We ran r2SCAN+rVV10 on a free-standing (001) film of 6 cation layers cut from monoclinic (P21/c) HfO2 (2×1 cell, bare, doped with 1 Ta for Hf and 1 N for O per 53 Å² cell, dopants in the middle layers) (remark: not checked against measurements) and found that its shortest interatomic distance between Ta and N is 1.96 angstrom and its mean Δ(bond vector) far from dopants is 0.01 angstrom.